Simulation summary

NbSi (space group Cmcm), with the lattice vectors of ZrSi
functional: DFT-LDA
density of states within about 0.2 eV of the Fermi level: 0.635 states/eV per atom
mean Fermi velocity: 4.614 10⁵ m/s

TiAgSn (space group F-43m)
functional: PET-OMat-S (machine-learned potential)
remark: not the ground state
shear modulus (Hill average): 23.84 GPa
Young's modulus (Hill average): 65.08 GPa
elastic constant C11: 94.51 GPa
elastic constant C12: 73.09 GPa
elastic constant C44: 40.40 GPa
Poisson's ratio (Hill average): 0.365